Q: What does GGA-PBEsol give for a (001) film of nickel monosilicide (NiSi) (about 9 Å thick, with ruthenium in place of the outermost nickel)?
A: The DOS within ~0.2 eV of E_F is 0.453 states/eV per atom.

Task: estimate the PET-OMat-S (machine-learned potential) result for a (1 0 0)-oriented surface of orthorhombic ordered Hf0.5Zr0.5O2 [Pmmn, no. 59] (7.1 Å thick film).
Answer: E_surf 0.9 J/m^2

Task: estimate the DFT-LDA result for Sn substituting for Al in CsAlO2 [Fd-3m] (1 in 8).
Answer: M_tot per cell 0.926 Bohr magnetons and max. atomic spin moment m_s 0.595 Bohr magnetons

Q: What does SevenNet-l3i5 (machine-learned potential) give for tetragonal FeCo2Ni [P4/mmm, no. 123]?
A: The E_f is 0.0 eV/atom.